Simulation summary

Crystal; Symmetry; Case; Functional; Result
orthorhombic Au5Ta; No. 38; Mo substitutional on Ta (Mo_Ta), 1 in 6; r2SCAN meta-GGA; near-Fermi-level density of states (DOS, window half-width ≈ 0.4 eV) 0.502 states/eV per atom
Y5Rh2Pt; Fmmm; neutral Rh vacancy, 32-atom cell; r2SCAN+rVV10; near-Fermi-level density of states (DOS, window half-width ≈ 0.4 eV) 0.834 states/eV per atom
cubic RhZrBa2O6; No. 225; Hf substitutional on Zr (Hf_Zr), 1 in 4; AM05; "near-Fermi-level density of states (DOS, window half-width ≈ 0.4 eV) 0.463 states/eV per atom; spin polarization near E_F -22.56 %; M_tot per cell 3.459 Bohr magnetons; max. atomic spin moment m_s 0.487 Bohr magnetons"
monoclinic Zn8Pd4Y; No. 12; neutral antisite Zn on the Pd sublattice (Zn_Pd), 26-atom cell; HSE03; near-Fermi-level density of states (DOS, window half-width ≈ 0.4 eV) 0.379 states/eV per atom
hexagonal In3Ti5; No. 193; Pb substitutional on In (Pb_In), 1 in 12; MS0; near-Fermi-level density of states (DOS, window half-width ≈ 0.4 eV) 1.031 states/eV per atom
tetragonal Rh5Sc2B2Si; No. 127; Ga substitutional on B (Ga_B), 1 in 8; r2SCAN+SOC; near-Fermi-level density of states (DOS, window half-width ≈ 0.4 eV) 0.263 states/eV per atom
L12 Ni3Fe; Pm-3m; Pb substituting for Ni, 1 in 24; AM05; "near-Fermi-level density of states (DOS, window half-width ≈ 0.4 eV) 0.980 states/eV per atom; spin polarization near E_F -62.90 %; max. atomic spin moment m_s 2.862 Bohr magnetons"
hexagonal Al5Mo; No. 182; Ge substitutional on Al (Ge_Al) (site 2 of 3), 1 in 30; HSE06 hybrid DFT; near-Fermi-level density of states (DOS, window half-width ≈ 0.4 eV) 0.162 states/eV per atom
AgPdAu2Sn16; P2; -; MS2; near-Fermi-level density of states (DOS, window half-width ≈ 0.4 eV) 0.415 states/eV per atom
Cu3AgIn4Te8; R3m; -; DFT (PBEsol); "near-Fermi-level density of states (DOS, window half-width ≈ 0.4 eV) 0.162 states/eV per atom; mixing enthalpy with respect to R3m CuInTe2 and R3m AgInTe2 0.488 meV atom⁻¹"
Sc3C2; R-3c; Hf substituting for Sc, 1 in 18; DFT (PBEsol); near-Fermi-level density of states (DOS, window half-width ≈ 0.4 eV) 0.650 states/eV per atom
orthorhombic Ga4AgAu3Sr2; No. 21; In substitutional on Au (In_Au) (5-fold site), 1 in 9; r2SCAN+SOC; near-Fermi-level density of states (DOS, window half-width ≈ 0.4 eV) 0.409 states/eV per atom